Calculations on In4AlP4Sb [Imm2] with DFT (PBEsol) yield a polycrystalline transverse sound velocity of 2.528 km s⁻¹ and an elastic Debye temperature θD of 284.1 K.
Calculations on Sc2InAlN4 [Cm] with DFT (PBEsol) yield a polycrystalline transverse sound velocity of 4.927 km s⁻¹ and an elastic Debye temperature θD of 734.2 K.
With r2SCAN meta-GGA, we obtain for Sc2BiSbO8 [Cmmm] a polycrystalline transverse sound velocity of 3.806 km s⁻¹ and an elastic Debye temperature θD of 545.6 K.
With r2SCAN meta-GGA, we obtain for Mn4FePtNi4 [P4mm] a polycrystalline transverse sound velocity of 2.911 km s⁻¹ and an elastic Debye temperature θD of 415.0 K.
With DFT (PBEsol), we obtain for HfGeO4 [Cmmm] a polycrystalline transverse sound velocity of 3.808 km s⁻¹ and an elastic Debye temperature θD of 569.5 K.
Calculations on Li2RuO3 [C2/c] (C2 atomic arrangement with 56% mixed pairs) with MACE-MPA-0 (machine-learned potential) yield a polycrystalline transverse sound velocity of 3.239 km s⁻¹ and an elastic Debye temperature θD of 511.4 K.
Calculations on UCo2Ni2In [P-4m2] with SevenNet-0 (machine-learned potential) yield a polycrystalline transverse sound velocity of 1.605 km s⁻¹ and an elastic Debye temperature θD of 224.2 K.
With r2SCAN meta-GGA, we obtain for Mn2Mo3Pt2Ni3 [P4/mmm] (in the unit cell of Mn2Fe3Pt2Ni3) (remark: doubtful) a polycrystalline transverse sound velocity of 2.839 km s⁻¹ and an elastic Debye temperature θD of 406.1 K.
With PET-OMat-S (machine-learned potential), we obtain for Ba2Mg6Si2Ge [Cm] a polycrystalline transverse sound velocity of 3.070 km s⁻¹ and an elastic Debye temperature θD of 339.6 K.
Calculations on CaSbO3 [C2/m] with r2SCAN meta-GGA yield a polycrystalline transverse sound velocity of 3.099 km s⁻¹ and an elastic Debye temperature θD of 435.0 K.
With DFT-LDA, we obtain for TiSiO4 [Cmmm] a polycrystalline transverse sound velocity of 5.960 km s⁻¹ and an elastic Debye temperature θD of 950.9 K.
Calculations on Y2ScAlN4 [C2/m] with r2SCAN meta-GGA yield a polycrystalline transverse sound velocity of 4.680 km s⁻¹ and an elastic Debye temperature θD of 670.4 K.
Calculations on Ca2BiNbO6 [C2/m] with DFT (PBEsol) yield a polycrystalline transverse sound velocity of 3.087 km s⁻¹ and an elastic Debye temperature θD of 429.8 K.
With PET-OMAD-S+D3(BJ) (machine-learned potential), we obtain for Be3ZnTe3S [Ima2] a polycrystalline transverse sound velocity of 2.701 km s⁻¹ and an elastic Debye temperature θD of 326.1 K.
Calculations on MnCo2Al [Pm-3m] with PET-OMat-S (machine-learned potential) yield a polycrystalline transverse sound velocity of 3.625 km s⁻¹ and an elastic Debye temperature θD of 531.9 K.
Calculations on CaSnBi2O8 [Immm] with MACE-MPA-0+D3(BJ) (machine-learned potential) yield a polycrystalline transverse sound velocity of 2.530 km s⁻¹ and an elastic Debye temperature θD of 348.1 K.